- NaCl-type YSb: DFT (PBEsol) (remark: without LO-TO splitting) highest Γ-point phonon frequency 170 cm⁻¹
- rocksalt CaSe, -3% biaxial (001) strain at constant perpendicular cell length: TASK harmonic mean of the directional hole effective masses 0.446 m₀